Simulation summary

[r2SCAN] Sn2GeSi [I-42d], (110) surface: E_surf = 0.9 J m⁻²
[r2SCAN+rVV10] AcIr2In2 [P4/nmm], (110)-oriented surface: E_vac − E_F = 3.6 eV
[r2SCAN+rVV10, from the Fermi surface] WC-type zirconium monotelluride: ⟨ħω_p⟩ = 1.00 eV
[HSE06] InIr2O6 [P21/m]: theoretical energy band gap = 0.6 eV
[r2SCAN+rVV10] In6Se3S2 [R-3m]: modulus of elasticity in shear = 18 GPa, Young's modulus E = 48 GPa
[PBEsol] ScNiBC [P4/nmm]: magnetic moment = 0.0 μ_B/atom
[r2SCAN+U] Sr2Mn(OH)6 [P21/c]: density = 3.72 g/cc, energy relative to competing phases = -15 meV atom⁻¹
[perturbation theory (r2SCAN)] CuPt-ordered GaAlAs2 [R3m]: optical dielectric constant (AMSET input) = 9.7
[r2SCAN] silver orthogermanate [P42/n]: formation energy per atom = -0.7 eV atom⁻¹
[Meep, on r2SCAN] Y2ScTe4 [C2/m]: dense L/S contrast of the mask = 95.9 %, mask's best-focus shift between two pitches = 6.3 nm
[DD-r2SCANH with spin-orbit coupling] CuAl5Te8 [P-42m]: bandgap difference (lowest direct − fundamental, DD-r2SCANH) = 0.00 eV
[r2SCAN] Er5HgTl3 [P63/mcm], (11-22)-oriented surface: E_vac − E_F = 3.7 eV